[ωB97M-V//ωB97X-D3(BJ)] gas-phase dissociation Sn(nBu)Cl3⁻ → SnCl3⁻ + nBu (remark: not checked against measurements): D(0 K) = 0.50 eV
[ωB97M-V//ωB97X-D3(BJ)] gas-phase dissociation ZnCl(dmae)⁺ (rearranged) → ZnCl + dmae⁺ (rearranged), dmae: 2-dimethylaminoethoxo (remark: not checked against measurements): D(0 K) = 0.84 eV
[ωB97M-V//ωB97X-D3(BJ)] the gas-phase dissociation SnH3(SiH3)⁻ → SnH2(SiH3)⁻ + H (remark: not checked against measurements; the ion is at best metastable): D(0 K) = 0.94 eV
[ωB97M-V//ωB97X-D3(BJ)] gas-phase reaction IrCl2Br⁻ → IrClBr + Cl⁻ (remark: not checked against measurements; a ground state's spin is unsure): D(0 K) = 2.36 eV
[ωB97M-V//ωB97X-D3(BJ)] the gas-phase dissociation GaH(OEt)⁺ → GaH + OEt⁺ (rearranged) (remark: not checked against measurements): D(0 K) = 1.59 eV
[ωB97M-V//ωB97X-D3(BJ)] dissociation of gas-phase AlHBr2⁺ into AlHBr⁺ and Br (remark: not checked against measurements): D(0 K) = 1.21 eV
[ωB97M-V//ωB97X-D3(BJ)] the gas-phase dissociation FeO(OH)⁺ → Fe(OH)⁺ + O (remark: not checked against measurements; unsure, as CCSD(T) disagrees; the double hybrid and the other functionals disagree): D(0 K) = 2.03 eV
[ωB97M-V//ωB97X-D3(BJ)] the gas-phase dissociation Hf(SiH3)(OMe)3⁻ → Hf(OMe)3 + SiH3⁻ (remark: not checked against measurements; the ion is at best metastable; a dipole-bound anion wouldn't show in this basis): D(0 K) = 1.31 eV
[ωB97M-V//ωB97X-D3(BJ)] the gas-phase dissociation InCl3(PMe3)⁻ → InCl2(PMe3) + Cl⁻ (remark: not checked against measurements): D(0 K) = 1.81 eV
[ωB97M-V//ωB97X-D3(BJ)] gas-phase dissociation Ru(O)H2⁺ (rearranged) → RuH2⁺ (rearranged) + O (remark: not checked against measurements; unsure, as CCSD(T) disagrees): D(0 K) = 4.30 eV
[ωB97M-V//ωB97X-D3(BJ)] gas-phase dissociation InCl(OiPr)⁺ → In(OiPr)⁺ + Cl (remark: not checked against measurements; the ion is at best metastable): D(0 K) = 2.79 eV
[ωB97M-V//ωB97X-D3(BJ)] the gas-phase dissociation GeCl(NMe2)⁻ → Ge(NMe2)⁻ + Cl (remark: not checked against measurements; a ground state's spin is unsure): D(0 K) = 4.49 eV
[ωB97M-V//ωB97X-D3(BJ)] bond cleavage in gaseous AsHF⁻ yielding AsF⁻ and a neutral H atom (remark: not checked against measurements): D(0 K) = 2.97 eV
[ωB97M-V//ωB97X-D3(BJ)] the gas-phase dissociation YF⁻ → Y + F⁻ (remark: not checked against measurements; an atom's spin-orbit lowering may be too small; more diffuse functions might bind the anion more): D(0 K) = 3.66 eV
[ωB97M-V//ωB97X-D3(BJ)] dissociation of PtI⁺ into Pt and I⁺ in the gas phase (remark: not checked against measurements; includes a large, rough spin-orbit shift; a ground state's spin is unsure; the ion may have a lower form): D(0 K) = 4.03 eV
[ωB97M-V//ωB97X-D3(BJ)] gas-phase dissociation AlCl3(SMe2)⁺ (in loosely held pieces) → AlCl2(SMe2) + Cl⁺ (remark: not checked against measurements): D(0 K) = 8.89 eV